- TiNbCN (Cm), +1.5% biaxial strain in the (001) plane: PBE mean density of states in a window of roughly ±0.4 eV centred on E$_{F}$ 0.355 states/eV per atom
- orthorhombic cadmium sulfate (Cmcm, No. 63), constrained to the MgSO4 lattice: LDA+U orientationally averaged effective hole mass (harmonic average) 1.281 m_e
- CdZnSe2 (R3m), -1% biaxial strain in the (0001) plane: PBE+D3(BJ) mean atomic volume 25.1 A^3/atom
- Sb$_{2}$OS$_{2}$, two-dimensional crystal, uniaxially strained in-plane by +1.2%, normal to a shortest lattice vector: MACE-MPA-0 (machine-learned potential) E(ε) − E(0) 0.418 meV/atom, in-plane uniaxial stress (+ tensile, − compressive) 0.261 N/m
- ZnO, two-dimensional crystal, in-plane ε$_{xx}$ = ε$_{yy}$ = +3%: PBEsol electron affinity χ 3.94 eV
- cubic Sr2CdWO6 (Fm-3m), constrained to the Sr2MgWO6 lattice: PBEsol (remark: doubtful) orientationally averaged effective hole mass (harmonic average) 0.548 m_e
- monoclinic LaVMo$_{2}$ (P2/m): PBEsol lowest zone-centre optic mode frequency (negative when imaginary) 56.77 cm^-1
- rhombohedral SrHfP$_{2}$ (R$\bar{3}$m), pressurized to 0.5 GPa: revPBE lowest zone-centre optic mode frequency (negative when imaginary) 97.37 cm^-1
- hexagonal InAlO$_{3}$ (P6$_{3}$/mmc): PBEsol mean atomic volume 10.9 A^3/atom
- ordered Sn$_{0.5}$Ge$_{0.5}$SSe, two-dimensional crystal: PBEsol theoretical E$_{g}$ (direct) 0.425 eV
- orthorhombic Mn$_{2}$PbSb$_{3}$O$_{8}$ (Ama2): PBE+U net magnetic moment μ 0.00 μB per atom
- hexagonal VTaC$_{2}$ (P$\bar{6}$m2): PBE E$_{form}$ -0.41 eV atom⁻¹